DFT results

crystal, symmetry, method, volume per atom [Å^3/atom]
Zn8Mg2Se8TeS, #5, PET-OMAD-S (machine-learned potential), 23
CaPdPtGe2 (calcium palladium platinum germanide), #119, SevenNet-0 (machine-learned potential), 19